First-principles data

RPBE run on interstitial fluorine at the coincidence boundary between RuAl(110) and the Si-terminated (111) surface of 3C-SiC, one solute atom per 1.64 nm², matched at 13:20 surface cells, rotated by 16.1°, SiC strained by 0.8% and -1.3% (remark: the same calculation in r2SCAN missed its lab check; an idealized interface, with no sites tried inside the SiC) finished: change in ideal work of separation per segregant atom, Rice-Wang thermodynamic model, segregant on the RuAl fracture surface (negative if embrittling) = -1.49 eV
DFT-r2SCAN run on nitrogen impurity at the CSL Σ9 (114)[11̄0] symmetric tilt boundary in fcc copper, one solute atom per 1.08 nm² (remark: only its sign was checked against measurements; the fracture surfaces are metastable) finished: Rice-Wang ΔW_sep per solute, most favorable free-surface site on either side of the fracture (< 0 embrittling) = -1.05 eV, solute-induced change in work of separation, with the solute at its most stable site on either fracture surface = -0.16 J m⁻²